With r²SCAN, we obtain for H_i in the interfacial region of GeO2 on Ge(001) (5.0 Å into the amorphous GeO2 from interface 1, bonded to 1 O at charge +1, bonded to 1 O at charge -1) (remark: one site in one model; shallow levels aren't counted; includes a wider rearrangement of the stack; the H stays a proton, with its electrons on the stack's own atoms; its depth differs with its charge) a stable charge with the Fermi level at the VBM of Ge of 1 e and a stable charge with the Fermi level at the CBM of Ge of -1 e. Calculations on H_i in the interfacial region of SiO2 on Ge(001) (1.0 Å into the amorphous SiO2 from interface 2, bonded to 1 O at charge +1, bonded to 1 Ge at charge -1) with TASK (remark: one site in one model; shallow levels aren't counted; its rebonding leaves an atom further out short of a bond; its depth differs with its charge) yield a stable charge with the Fermi level at the VBM of Ge of 1 e and a stable charge with the Fermi level at the CBM of Ge of -1 e.